DFT results

Formula	Case	Functional	Remark	Result
O vacancy near where SiO$_2$ meets the (11$\bar{2}$0) face of 4H-SiC	1.2 Å into the amorphous SiO2 from interface 1, total charge 0, reaction: Si-Si + H2 → Si-H + H-Si	hybrid DFT (HSE06)	one path at one site in one model; not checked against measurements	forward activation energy 1.60 eV; reverse barrier 2.21 eV; reaction energy -0.61 eV
N3≡Ga• dangling bond near the SiO$_2$/GaN polar-face interfaces	0.7 Å into the GaN from interface 1, the Ga face, (0001), of GaN against SiO2, total charge 0, reaction: Ga• + HCl → Ga-Cl + H	hybrid DFT (HSE06)	one path at one site in one model; the released atom ends up bonded, not free; an end point may not be fully relaxed; more than one step, with one saddle converged; the path dips below its start; not checked against measurements	forward activation energy 0.81 eV
undercoordinated As with two Ga neighbours and one As neighbour near the Al$_2$O$_3$/GaAs(001) interface with an As-terminated GaAs	1.6 Å into the GaAs from interface 2, the lower As-terminated (001) face of GaAs against Al2O3, total charge 0, reaction: As-H + H2O → As-OH + H2	hybrid DFT (HSE06)	one path at one site in one model; a route with other bond changes is lower; an end point may not be fully relaxed; more than one step, with one saddle converged; the path dips below its start; a lower spin state wasn't relaxed; not checked against measurements	forward activation energy 2.62 eV
regular Si-O bond near the a-Al$_2$O$_3$/a-SiO$_2$ interface	0.4 Å into the amorphous Al2O3 from interface 1, total charge 0, reaction: Si-O + H2 → Si-H + H-O	hybrid DFT (HSE06)	one path at one site in one model; more than one step, with one saddle converged; not checked against measurements	forward activation energy 2.96 eV; reverse barrier 2.24 eV
Si_2O≡Si• center near the interface in model 2 of HfO$_2$/SiO$_2$ on Si(001)	0.5 Å into the Si from interface 1, the upper (001) face of Si against SiO2, total charge 0, reaction: Si• + H2O → Si-OH + H	hybrid DFT (HSE06)	one path at one site in one model; the released atom ends up bonded, not free; not checked against measurements	forward activation energy 0.44 eV; reverse barrier 2.07 eV; reaction energy -1.63 eV
a regular Hf-O bond near the interface of monoclinic HfO2(001) on amorphous SiO2	0.3 Å into the monoclinic HfO2 from interface 1, total charge 0, reaction: Hf-O + H2S → Hf-SH + H-O	DFT (r2SCAN)	one path at one site in one model; not checked against measurements	forward activation energy 0.69 eV; reverse barrier 0.47 eV; reaction energy 0.21 eV
threefold-coordinated Ge atom with one dangling bond and three O neighbours, near the interface between GeO$_2$ and Ge(110)	2.0 Å into the amorphous GeO2 from interface 2, total charge 0, reaction: Ge• + H2 → Ge-H + H	DFT (r2SCAN)	one path at one site in one model; an end point may not be fully relaxed; not checked against measurements	forward activation energy 1.23 eV
DB_Si (Ge2O back-bond configuration) near the Si$_{0.75}$Ge$_{0.25}$(001)/SiO$_2$/HfO$_2$ interface (Si$_{0.75}$Ge$_{0.25}$ at the in-plane lattice constant of Si)	0.4 Å into the Si0.75Ge0.25 from interface 4, the lower (001) face of Si0.75Ge0.25 against SiO2, total charge 0, reaction: Si-H + H2S → Si-SH + H2	HISS	one path at one site in one model; more than one step, with one saddle converged; not checked against measurements	forward activation energy 1.75 eV
oxygen vacancy near the HfO$_2$/Si(001) interface	2.7 Å into the amorphous HfO2 from interface 1, the upper (001) face of Si against HfO2, total charge +2, reaction: H in the O vacancy + H on a nearby anion → the vacancy + H2	hybrid DFT (HSE06)	one path at one site in one model; not checked against measurements	forward activation energy 0.99 eV
SiO$_2$ on Si(001), model 3	Si dangling bond (backed by three Si, a centre of the Pb family) near the interface, 0.9 Å into the Si from interface 1, total charge 0, reaction: Si-H + H′2 → Si-H′ + HH′	hybrid DFT (HSE06)	one path at one site in one model; this method missed its lab check	forward activation energy 2.59 eV; reverse barrier 2.46 eV; reaction energy 0.14 eV
a Ga dangling bond (backed by two As and one O) near the interface of Al2O3 on cation-terminated In0.5Ga0.5As(001)	0.5 Å into the In0.5Ga0.5As from interface 1, the upper cation-terminated (001) face of In0.5Ga0.5As against Al2O3, total charge 0, reaction: among the atoms of Ga• + NH3, a step that breaks N-H and forms Ga-H and Al-O	LC-ωPBE	one path at one site in one model; a more direct path may be much lower; an end point may not be fully relaxed; not checked against measurements	forward activation energy 1.78 eV
unsaturated bond on a Si atom bonded to three O atoms, close to the interface of SiO$_2$ on Si$_{0.5}$Ge$_{0.5}$(001) strained to match Si	3.6 Å into the amorphous SiO2 from interface 2, total charge 0, reaction: Si-H + HCl → Si-Cl + H2	hybrid DFT (HSE06)	one path at one site in one model; not checked against measurements	forward activation energy 1.66 eV